{"formula": "Sc-doped layered hexagonal GaN (41.7% of cation sites, layers held flat)", "case": "stress-free, one quasi-random Ga28Sc20N48 cell", "xc": "DFT-PBEsol", "a-axis length [Å]": 3.488, "c [Å]": 4.505}
{"formula": "AlN (wurtzite, anion-site occupancy: C 2.08%, O 2.08%)", "case": "stress-free, Al48CN46O cell", "xc": "DFT (LDA)", "remark": "not checked against measurements", "a-axis length [Å]": 3.094, "c [Å]": 4.946}